Calculated properties

PBEsol+D3(BJ) run on Bi3PS3 in P21/m, (010) surface, 6.1 Å film (remark: doubtful: it includes the strain energy of another functional's geometry) finished: surface energy γ = 0.92 J/m²
PBEsol run on orthorhombic Sr2CdSb2 (strontium cadmium antimonide) in Cmc2_1, orthorhombic, (010) surface, 8.8 Å film finished: surface energy γ = 0.59 J/m²
r2SCAN run on rhombohedral NbV2C2 (niobium vanadium carbide) in R-3m, rhombohedral, (11-20) surface, 9.0 Å film finished: surface energy γ = 3.29 J/m²
BLYP run on monoclinic Ca3Al2Ge4 (calcium aluminum germanide) in C2/m, monoclinic, (110) surface, 3.8 Å film (remark: doubtful: it includes the strain energy of another functional's geometry) finished: surface energy γ = 0.61 J/m²
SOGGA run on monoclinic intermetallic La2Pd2Au3 in C2/m, monoclinic, (001) surface, 13.4 Å film finished: surface energy γ = 1.40 J/m²
PET-OMat-S (machine-learned potential) run on orthorhombic intermetallic Y2Cu2Ga in Cmmm, orthorhombic, (110) surface, 3.9 Å film finished: surface energy γ = 1.22 J/m²
BEEF-vdW run on trigonal intermetallic SrCaAu2Zn2 in P-3m1, trigonal, (11-20) surface, 6.8 Å film (remark: doubtful: it includes the strain energy of another functional's geometry) finished: surface energy γ = 0.76 J/m²
HSE06 run on tetragonal intermetallic Mg3VRh4 in P4/mmm, tetragonal, (110) surface, 10.8 Å film (remark: doubtful: it includes the strain energy of another functional's geometry) finished: surface energy γ = 1.64 J/m²
N12-SX run on tetragonal KLi2F3 (potassium lithium fluoride) in I4/mmm, tetragonal, (100) surface, 7.5 Å film (remark: doubtful: it includes the strain energy of another functional's geometry) finished: surface energy γ = 0.45 J/m²
PBEsol run on InGa3AsSb3 in R3m, (11-20) surface, 8.6 Å film finished: surface energy γ = 0.45 J/m²
optPBE-vdW run on orthorhombic Ba2Cu3O5 (barium copper oxide) in Cmmm, orthorhombic, (100) surface, 5.9 Å film (remark: doubtful: it includes the strain energy of another functional's geometry) finished: surface energy γ = 0.72 J/m²
HSE06 run on AuAg4 in I4/m, (110) surface, 4.5 Å film (remark: doubtful: it includes the strain energy of another functional's geometry) finished: surface energy γ = 0.90 J/m²
HSE06 run on orthorhombic intermetallic Ta2Rh3 in Fdd2, orthorhombic, (010) surface, 13.1 Å film (remark: doubtful: it includes the strain energy of another functional's geometry) finished: surface energy γ = 2.94 J/m²
PBEsol run on tetragonal intermetallic Cs2Ga3 in I4/mmm, tetragonal, (101) surface, 5.8 Å film finished: surface energy γ = 0.17 J/m²
r²SCAN+rVV10 run on RuRhNi2 in I-4m2, (100) surface, 7.2 Å film finished: surface energy γ = 3.23 J/m²
r²SCAN+SOC run on triclinic intermetallic W2Mo13 in P-1, triclinic, (110) surface, 8.4 Å film (remark: doubtful: it includes the strain energy of another functional's geometry) finished: surface energy γ = 3.47 J/m²